Simulation summary

bare Ir(111) substrate, ordered monolayer of the phosphonic acid C12H27O3P (R-PO(OH)2 → RPO3H* + ½ H2, R = dodecyl), molecular coverage 5.24 nm⁻², 1 per periodic cell by rev-vdW-DF2 (remark: this kind of calculation missed its lab check; such tilts were far too large) → inclination of the molecular tails to the surface normal 15 deg